Crystal & Case & Method & Remark & Result \\
\hline
gallium dangling bond back-bonded to three N atoms with an F atom added, near the interface of Si3N4 on the polar faces of GaN & distance from interface 1 0.6 Å, within GaN, (0001) Ga-face in contact with Si3N4 & HISS & one site in one model; the site was built around H, so may be tight; a lower structure may be missing; not checked against measurements & binding energy (positive if bound) relative to a free F atom (charge 0 before and after) 5.83 eV; binding energy (positive if bound) relative to a free F atom (Fermi level at the VBM of GaN) 2.82 eV; binding energy (positive if bound) relative to a free F atom (Fermi level at mid-gap of GaN) 4.85 eV; binding energy (positive if bound) relative to a free F atom (Fermi level at the CBM of GaN) 5.43 eV \\
nitrogen dangling bond with three Ga neighbours plus an added F atom, near the interface of an Al2SiO5 on GaN(0001) stack & distance from interface 2 1.2 Å, within GaN, (000-1) N-face in contact with Al2SiO5 & HSE06 & one site in one model; the site was built around H, so may be tight; a lower structure may be missing; the passivant doesn't stay bonded at the defect; the defect moves or rebonds away from this site; its depth differs with its charge; not checked against measurements & binding energy (positive if bound) relative to a free F atom (charge -1 before and after) 3.69 eV; binding energy (positive if bound) relative to a free F atom (Fermi level at mid-gap of GaN) 3.69 eV; binding energy (positive if bound) relative to a free F atom (Fermi level at the CBM of GaN) 5.03 eV \\
V_As–F complex near the Al2O3/cation-terminated In0.5Ga0.5As(001) interface & distance into In0.5Ga0.5As from interface 1: 2.0 Å (upper cation-terminated (001) face of In0.5Ga0.5As, Al2O3 overlayer) & HSE06 & one site in one model; includes a wider rearrangement of the stack; not checked against measurements & binding energy (positive if bound) relative to a free F atom (charge 0 before and after) 4.72 eV; binding energy (positive if bound) relative to a free F atom (charge -1 before and after) 3.84 eV; binding energy (positive if bound) relative to a free F atom (charge -2 before and after) 4.84 eV; binding energy (positive if bound) relative to a free F atom (Fermi level at the VBM of In0.5Ga0.5As) 4.38 eV; binding energy (positive if bound) relative to a free F atom (Fermi level at mid-gap of In0.5Ga0.5As) 4.27 eV; binding energy (positive if bound) relative to a free F atom (Fermi level at the CBM of In0.5Ga0.5As) 4.53 eV \\
V_N + F near the HfO2/GaN(0001) interface & distance from interface 1 1.5 Å, within GaN, (0001) Ga-face in contact with HfO2 & r2SCAN & one site in one model; the defect moves or rebonds away from this site; includes a wider rearrangement of the stack; not checked against measurements & binding energy (positive if bound) relative to a free F atom (charge +2 before and after) 4.37 eV; binding energy (positive if bound) relative to a free F atom (charge +1 before and after) 3.04 eV; binding energy (positive if bound) relative to a free F atom (Fermi level at the VBM of GaN) 3.17 eV; binding energy (positive if bound) relative to a free F atom (Fermi level at mid-gap of GaN) 4.14 eV \\